We ran DFT (r2SCAN) on Hf4In5Rh2 in P2/m and found that its ratio of absorption cross-section to particle volume for a small sphere suspended in water at wavelengths of 400 to 700 nm is 14 μm²/μm³ and its ratio of absorption cross-section to particle volume for a small sphere suspended in water at wavelengths of 700 to 1350 nm is 4.4 μm²/μm³. We ran r2SCAN+rVV10 on BrHgRb2 in Cmcm and found that its ratio of absorption cross-section to particle volume for a small sphere suspended in water at wavelengths of 400 to 700 nm is 12 μm²/μm³ and its ratio of absorption cross-section to particle volume for a small sphere suspended in water at wavelengths of 700 to 1350 nm is 27 μm²/μm³.